Simulation summary

GeTe2 (10-10) (P63mc, no. 186); r²SCAN+rVV10 (remark: perhaps lowered by a distortion); surface energy 0.37 J/m2
InAl2SbAs2 (Cmc21); the study of doping limits (r²SCAN+rVV10, against HSE06's band edges); p-type doping limit above the valence-band top -0.66 eV; n-type doping limit below the conduction-band bottom -0.19 eV